Calculated properties

Crystal & System & Functional & Solute-to-nearest-Si distance for the Ti solute [Å] & Solute-to-nearest-Mo distance for the Ti solute [Å] & net Bader charge of the Ti solute [e] & Volume of the Voronoi polyhedron around the Ti solute [Å3] \\
\hline
Ti-for-Mo substitution at the (103)[010] symmetric tilt grain boundary in MoSi$_{2}$ with the C11b structure & solute at its minimum-energy site, area per solute 0.99 nm² & DFT (r2SCAN) & 2.55 & 3.11 & 1.19 & 13.6 \\